Computed values

crystal; space group; functional; result; experiment
Pd4Sr3As4; Immm, no. 71; DFT-r2SCAN; "D_calc 6.86 g/cm3; energy relative to the most stable decomposition products 19 meV/atom; E_coh 3.99 eV per atom; N(EF) 0.49 per eV per atom"; -
Ga10ZnO16; R3m, no. 160; DFT-r2SCAN; "D_calc 6.01 g/cm3; energy relative to the most stable decomposition products 22 meV/atom; E_coh 4.79 eV per atom"; -
Ta2Re; P-3m1; DFT-r2SCAN; "D_calc 18.20 g/cm3; energy relative to the most stable decomposition products 122 meV/atom; E_coh 8.11 eV per atom; N(EF) 0.49 per eV per atom"; -
ordered InAs0.25P0.75; P-43m, no. 215; r2SCAN+rVV10; "D_calc 4.98 g/cm3; energy relative to the most stable decomposition products 4 meV/atom; E_coh 3.38 eV per atom"; -
Hg2InBi5; Cm; r2SCAN+rVV10; "D_calc 10.77 g/cm3; energy relative to the most stable decomposition products 106 meV/atom; E_coh 2.01 eV per atom; N(EF) 0.37 per eV per atom"; -
La3SnO; Pm-3m; r2SCAN+rVV10; "D_calc 7.16 g/cm3; energy relative to the most stable decomposition products -12 meV/atom; E_coh 5.50 eV per atom; N(EF) 0.90 per eV per atom"; -
Ta5W5Mo2; C2/m; DFT-r2SCAN; "D_calc 16.80 g/cm3; energy relative to the most stable decomposition products 28 meV/atom; E_coh 7.69 eV per atom; N(EF) 0.51 per eV per atom"; -
Ga2Rh2Ba; Fddd, no. 70; DFT-r2SCAN; "D_calc 7.43 g/cm3; energy relative to the most stable decomposition products -62 meV/atom; E_coh 4.46 eV per atom; N(EF) 0.06 per eV per atom"; -
chalcopyrite ZnSnP2; I-42d; r2SCAN+rVV10; "D_calc 4.57 g/cm3; energy relative to the most stable decomposition products -32 meV/atom; E_coh 3.33 eV per atom"; density = 4.53 g/cm³ (chalcopyrite, from lattice constants)
CdCu2GeTe2S2; C2, no. 5; r2SCAN+rVV10; "D_calc 5.57 g/cm3; energy relative to the most stable decomposition products 39 meV/atom; E_coh 3.43 eV per atom"; -
Pr2CuFeO6; P21/c; r2SCAN+U; "D_calc 7.04 g/cm3; energy relative to the most stable decomposition products 1 meV/atom"; -
PtAg3; Pmmm; DFT-r2SCAN; "D_calc 12.94 g/cm3; energy relative to the most stable decomposition products 27 meV/atom; E_coh 3.59 eV per atom; N(EF) 0.33 per eV per atom"; -
AlGeSe; R-3m, no. 166; DFT-r2SCAN; "D_calc 3.96 g/cm3; energy relative to the most stable decomposition products 9 meV/atom; E_coh 3.92 eV per atom"; -
ZnLaC; C2/m, no. 12; DFT-r2SCAN; "D_calc 5.86 g/cm3; energy relative to the most stable decomposition products 24 meV/atom; N(EF) 0.84 per eV per atom"; -
Zr3GeO8; I-42m, no. 121; DFT-r2SCAN; "D_calc 5.96 g/cm3; energy relative to the most stable decomposition products 2 meV/atom; E_coh 6.89 eV per atom"; -
rock-salt HfC; Fm-3m; DFT-r2SCAN; "D_calc 12.66 g/cm3; E_coh 8.07 eV per atom; N(EF) 0.115 per eV per atom"; density = 12.76 g/cm³ (fcc), cohesive energy = 8.05 eV per atom (cubic, atomization energy from thermochemical data at 298 K)
CuSrTeF; P4/nmm, no. 129; r2SCAN+rVV10; "D_calc 6.09 g/cm3; energy relative to the most stable decomposition products 3 meV/atom; E_coh 4.50 eV per atom"; -
ordered CuIn0.5Al0.5S2; I-4, no. 82; DFT-r2SCAN; "D_calc 4.18 g/cm3; energy relative to the most stable decomposition products 5 meV/atom; E_coh 3.99 eV per atom"; -
Sc2Ge3; Immm, no. 71; DFT-r2SCAN; "D_calc 5.41 g/cm3; energy relative to the most stable decomposition products 54 meV/atom; E_coh 4.60 eV per atom; N(EF) 0.45 per eV per atom"; -
In7ZnBa2; P4mm, no. 99; r2SCAN+rVV10; "D_calc 6.76 g/cm3; energy relative to the most stable decomposition products 0 meV/atom; E_coh 2.97 eV per atom; N(EF) 0.28 per eV per atom"; -
Zn2MgTe3; Cc, no. 9; DFT-r2SCAN; "D_calc 4.92 g/cm3; energy relative to the most stable decomposition products 13 meV/atom; E_coh 2.63 eV per atom"; -
Au4SrK2; R-3m, no. 166; r2SCAN+rVV10; "D_calc 8.62 g/cm3; E_coh 3.16 eV per atom; N(EF) 0.247 per eV per atom"; -
AgPN2; I-42d, no. 122; DFT-r2SCAN; "D_calc 6.28 g/cm3; energy relative to the most stable decomposition products 114 meV/atom; E_coh 4.13 eV per atom"; -
AuCsO2; Cmcm, no. 63; DFT-r2SCAN; "D_calc 6.08 g/cm3; energy relative to the most stable decomposition products -103 meV/atom; E_coh 3.31 eV per atom"; -